First-principles data

With an estimate of Ce³⁺'s light (r2SCAN+U ΔSCF and a learned potential's force constants, scaled to measurement), we obtain for Ca1 Ge1 N2 (R-3m) an estimated Ce³⁺ 5d–4f photoluminescence (PL) energy of 1.46 eV.
Calculations on the (-431) surface of Pb6Y2HfSn2Te13 (P-1) with r2SCAN+rVV10 yield a surface energy γ of 0.42 J/m2.
Calculations on Cu1 O4 Tc1 (I-4) with r2SCAN yield a shear modulus of 3 GPa and an E of 7 GPa.
Calculations on sodium peroxide (Na2O2) (I41/acd) with r2SCAN yield a net magnetic moment μ of 0.00 Bohr magnetons per atom.
Calculations on a (11-2)-oriented surface of Ba2 Ca2 H5 Rb1 S4 Sr2 (C2/m) with r2SCAN yield a surface energy γ of 0.40 J/m2.
Calculations on a (01-15)-oriented surface of Cu1 Li1 Te2 Zn1 (R3m) with r2SCAN yield a surface energy γ of 0.32 J/m2.
Calculations on La1 N1 O5 Ta2 (Pnma) (ion: Cu, by: interstitial, directions: 1) with HSE06 (on a learned potential's structures, which DFT didn't relax again where its forces were small, with any size correction from that potential's own relaxations, and in HSE06's lattice) (remark: here with no correction for the supercell's size) yield a copper interstitial migration energy along the most favorable pathway (HSE06) of 1.46 eV.
With r2SCAN, we obtain for Cu1 Ni3 Si8 (Pm-3m) a net magnetic moment μ of 0.00 Bohr magnetons per atom.
With r2SCAN, we obtain for Ca2 Hf6 La1 N9 (P-31m) a formation energy from the elements of -1.83 eV per atom.
With r2SCAN, we obtain for Au1 P1 S1 (Pnma) a cell volume per atom of 22.6 A^3/atom.
Calculations on Al1 Mg1 Pd2 (Fm-3m) with r2SCAN yield a cell volume per atom of 14.8 A^3/atom.
Calculations on Be7 Cd1 Cu16 Si7 Sn1 Te32 (P-42m) with HSEsol yield a computed energy band gap of 0.76 eV.
Calculations on Heusler Ru2NbAl with r2SCAN yield a bulk modulus K of 248 GPa.
With r2SCAN, we obtain for CsMg2(BF4)5 (P-1) a shear modulus of 5 GPa and an E of 13 GPa.
With r2SCAN, we obtain for Fe3 Mn3 Pd2 Zr4 (P-6m2) a largest atom-resolved magnetic moment of 3.39 μB, a Js of 0.81 T, a magnitude of the spin polarization at the Fermi level of 9 % and a magnetic energy difference ΔE = E_other − EFM (lowest-energy other order) of 5 meV per magnetic atom.
Calculations on Li13 N28 W15 (R3) with r2SCAN yield a bulk modulus K of 198 GPa.
With r2SCAN, we obtain for C15 lanthanum dialuminide (elements: metals) a minimum swap energy ΔE_swap over pairs of unlike atoms of 3.50 eV.
With r2SCAN+rVV10, we obtain for Ga1 O1 Sb1 Sr1 (Pnma) a density of 4.97 g/cm3, an energy relative to competing phases of 61 meV per atom and an E_coh of 4.27 eV per atom.
Calculations on As2 P2 S7 (P21/c) with HSE06 yield a computed energy band gap of 3.29 eV.
With r2SCAN, we obtain for a (301)-oriented surface of B2 Ta3 (P4/mbm) an E_vac − EF of 4.18 eV.
Calculations on indium oxide (In2O3) (P-3m1) (NM calculation) with r2SCAN+rVV10 yield a density of 6.65 g/cm3, an E_coh of 4.41 eV per atom and a density of states at the Fermi level of 0.023 per eV per atom. Measurements on In2O3 (cubic, Ia-3) find a cohesive energy of 2152 kJ/mol (atomization energy at 0 K). Measurements on In2O3 (phase not stated) find a density of 7.179 g/cm³ (cubic).
Calculations on a (210)-oriented surface of S8 Zr21 (I4/m) with r2SCAN yield a surface energy γ of 1.63 J/m2.
Calculations on a (213)-oriented surface of Cu2 Mg1 Si2 (I4/mmm) with r2SCAN yield a surface energy γ of 1.14 J/m2.
Calculations on the (100) surface of Hf3Pd4As4 (Pm) with r2SCAN (remark: on the first side of (100), S next to Hf, H to As) yield a ΔE‡_diss(H2S*, r²SCAN) of 0.11 eV, a H2S dissociated-state energy with the fragments next to each other (r2SCAN meta-GGA) of -1.49 eV and a r2SCAN transition-state energy for H2S dissociation of -1.05 eV.